Computed values

With HISS, we obtain for SrMn$_2$C$_2$ in #139 a net spin moment of 0.93 μ_B/atom. With PET-OMat-S (machine-learned potential), we obtain for ordered Ti$_2$Ge$_{0.5}$Si$_{0.5}$ in #97 an E$_f$ of -0.62 eV/atom. Calculations on ordered In$_{0.6}$Ga$_{0.2}$Al$_{0.2}$As$_{0.4}$Sb$_{0.6}$ in #8 with MACE-MPA-0+D3(BJ) (machine-learned potential) yield a bulk modulus B$_0$ of 52 GPa. Calculations on β-gallium(II) sulfide in #194 (+1.5% uniaxial deformation along [0001]) with DD-r2SCANH yield a calculated E$_{gap}$ of 2.88 eV. Experimentally, unstrained GaS (P63/mmc) has a band gap of 2.5 eV.